Computed values

BaCaMgBi2 (space group #36) was studied in r2SCAN and r2SCAN+rVV10, where its ε_inf equals 10.7, its ionic dielectric constant equals 7.42, its optical index n equals 3.28, its linear birefringence equals 0.013, its electronic zero-frequency reflectivity R(0) equals 0.284 and its αel equals 31.6 Å³ per formula unit.

Mn2Fe3Ga3 (space group #47) was studied in PBEsol, where its majority-spin plasma energy equals 2.1 eV, its majority-spin density of states at the Fermi level equals 0.18 per eV per atom, its λ (majority spin) equals 0.15, its electron–phonon transport coupling constant λtr for majority-spin carriers equals 0.15, its minority-spin plasma energy equals 1.6 eV and its N(EF) for minority spin equals 0.46 per eV per atom.

Bi2Si3O9 (space group #176) was studied in r2SCAN, where its mean linear thermal expansivity at 200 K equals 5.2 ppm/°C, its mean linear thermal expansivity at 300 K equals 5.9 ppm/°C, its mean linear thermal expansivity at 400 K equals 6.4 ppm/°C, its mean linear thermal expansivity at 500 K equals 6.7 ppm/°C, its mean linear thermal expansivity at 700 K equals 7.1 ppm/°C and its mean linear thermal expansivity at 1000 K equals 7.4 ppm/°C.

Within HSE06 + spin-orbit coupling, Ba3Bi2MgO9 (space group P-3m1) is found to have an intrinsic carrier concentration at 600 K of 6.2e+16 per cm³ and an intrinsic carrier concentration at 900 K of 1.3e+18 per cm³.